DFT (r2SCAN) predicts that Al replacing Ti at the peak of the γ-surface path for a 1/3[-12-10] displacement on (10-10) in Ti (P6₃/mmc) (remark: this method probably overstates the magnetism) has a magnetic moment of Al at the site nearest the fault plane of 0.02 μ_B and a magnetic moment of the aluminum atom at a site remote from the fault plane of 0.00 μ_B.